Computed values

* melt-quenched amorphous In0.41Sn0.36Al0.23O1.68: r2SCAN+rVV10 (remark: a learned potential made the glass) Cahill-Pohl lower limit to the thermal conductivity at 300 K 1.0 W/m·K, Cahill-Pohl lower limit to the thermal conductivity at high T 1.1 W/m·K, compressional wave velocity 5.46 km/s, transverse sound speed c_T 2.80 km/s
* melt-quenched amorphous Ge36S25Te39: r2SCAN+rVV10 (remark: a learned potential made the glass; its conductivities tend to be high) Cahill-Pohl lower limit to the thermal conductivity at 300 K 0.30 W/m·K, Cahill-Pohl lower limit to the thermal conductivity at high T 0.30 W/m·K, compressional wave velocity 2.51 km/s, transverse sound speed c_T 1.41 km/s
* melt-quenched amorphous Al0.82Hf0.18OxNy (N/(N+O) = 0.48): r2SCAN+rVV10 (remark: a learned potential made the glass) Cahill-Pohl lower limit to the thermal conductivity at 300 K 1.3 W/m·K, Cahill-Pohl lower limit to the thermal conductivity at high T 1.6 W/m·K, compressional wave velocity 7.21 km/s, transverse sound speed c_T 3.91 km/s
* amorphous Hf76Si17Al7 oxide: r2SCAN+rVV10 (remark: a learned potential made the glass) Cahill-Pohl lower limit to the thermal conductivity at 300 K 0.92 W/m·K, Cahill-Pohl lower limit to the thermal conductivity at high T 1.0 W/m·K, compressional wave velocity 4.77 km/s, transverse sound speed c_T 2.53 km/s